C6Si5Ti in R3 was studied in DFT (r2SCAN), where its lattice constant a equals 5.439 Å and its lattice constant c equals 15.13 Å.
Within DFT (r2SCAN), CePtSi in I41md is found to have a lattice constant a of 4.122 Å, a lattice constant c of 14.65 Å, a density of 9.692 g/cm³, a mean distance to the nearest neighbour of 2.651 Å and a shortest distance between two atoms of 2.403 Å. In experiments on it, a = 4.202, c = 14.484 Å (LaPtSi type).
A Pd atom occupying a Pt lattice site in L12 CoPt3 (on 1 of 24 sublattice sites) was studied in DFT (r2SCAN), where its lattice constant a equals 3.869 Å, its mean distance from the doped site to its 12 nearest neighbours equals 2.735 Å and its change in volume per atom equals -0.096 %.
Within hybrid DFT (HSE06), a vanadium atom occupying a Zr lattice site (site 2 of 2) in O12Y4Zr3 in P-1 (on 1 of 6 sublattice sites) is found to have a lattice constant a of 6.247 Å, a lattice constant b of 6.337 Å, a lattice constant c of 6.523 Å, a mean distance from the doped site to its 6 nearest neighbours of 1.994 Å and a change in volume per atom of -1.360 %.